| Crystal | Space group | System | Functional | Remark | Result |
|---|---|---|---|---|---|
| Na2CaOF2 | P4/mmm | neutral Ca vacancy defect, 24-atom host supercell | DFT (PBE) | doubtful: the moment doesn't fit the electron count, so bands are partly filled on this k-mesh | total spin moment ms of the cell 1.333 μ_B; highest spin moment of any atom 0.535 μ_B |
| B4 MgSe | - | neutral Cu interstitial defect, 36-atom host supercell | DFT (PBEsol) | - | largest host-atom relaxation distance 0.183 Å |
| W4S3Se2Te3 | Pm | - | PET-OMat-S (machine-learned potential) | doubtful: it includes the strain energy of another functional's geometry | heat of formation -0.38 eV/atom |
| Li3Al2GaS6 | C2 | - | MACE-MPA-0+D3(BJ) (machine-learned potential) | - | heat of formation -1.09 eV/atom |
| ordered GaTe0.5Se0.5 | R3m | sheet, number of layers: 2 | r2SCAN+D3(BJ) | - | avg. NN distance rNN 2.497 Å; distance between the outermost atomic planes 13.11 Å; average interlayer distance d 8.275 Å |
| ordered Sn0.5Si0.5O2 | Cmmm | substitutional N impurity at the O site (3-fold site), 1/16 substitution | DFT (PBEsol) | - | lattice parameter along the a axis 6.297 Å; unit cell dimension b 6.463 Å; cell parameter along the c axis 2.959 Å; mean distance between the dopant and the closest atom 1.784 Å; per-atom volume change ΔV/V0 0.997 % |
| tetradymite-type Bi2SeTe2 | R-3m | sheet, 2 layers | r2SCAN+D3(BJ) | - | conduction band minimum below the vacuum level 4.54 eV |
| SrCaTi2O6(100) surface | I-42m | t_film = 5.4 Å | DFT (PBE) | - | E_vac − E_VBM 5.59 eV |